BaCa3F8 (space group Pm-3m, cubic) | HSE06 | calculated minimum direct band gap: 8.96 eV | calculated band gap with SOC: 8.56 eV
Ba3AlS4Br (space group Pnma, orthorhombic) | HSE06 | calculated minimum direct band gap: 4.22 eV | calculated band gap with SOC: 4.12 eV
Li2NpF8 (space group I4/mmm, tetragonal) | HSE06 | calculated minimum direct band gap: 3.15 eV
Li3BiS3 (space group R-3, rhombohedral) | r²SCAN | calculated minimum direct band gap: 2.85 eV | calculated band gap with SOC: 1.89 eV
ZnGaAlO4 (space group Imma, orthorhombic) | HSE06 | calculated minimum direct band gap: 5.19 eV | calculated band gap with SOC: 5.10 eV
SrCaBr4 (space group P2/m, monoclinic) | HSE06 | calculated minimum direct band gap: 5.56 eV | calculated band gap with SOC: 5.48 eV
KLi2YCl6 (space group R3, rhombohedral) | HSE06 | calculated minimum direct band gap: 6.63 eV | calculated band gap with SOC: 6.61 eV
YAgTe2 (space group P-421m, tetragonal) | GW (G0W0@r2SCAN) | calculated minimum direct band gap: 1.70 eV | quasiparticle residue at the top of the valence band: 0.78 | Z_CBM: 0.78 | calculated band gap with SOC: 1.63 eV | calculated lowest direct energy gap with spin–orbit effects: 1.66 eV
RbNaPb2As2 (space group P3m1, trigonal) | HSE06 | calculated minimum direct band gap: 0.78 eV | calculated band gap with SOC: 0.31 eV | calculated lowest direct energy gap with spin–orbit effects: 0.39 eV
Cs2TlNi2F7 (space group I4/mmm, tetragonal) | r2SCAN+U | calculated minimum direct band gap: 4.06 eV | calculated band gap with SOC: 4.03 eV
ZnNbF6 (space group C2/m) | r²SCAN | calculated minimum direct band gap: 0.81 eV
Pb2BrCl3 (space group P3m1, trigonal) | HSE06 | calculated minimum direct band gap: 3.70 eV | calculated band gap with SOC: 3.05 eV | calculated lowest direct energy gap with spin–orbit effects: 3.16 eV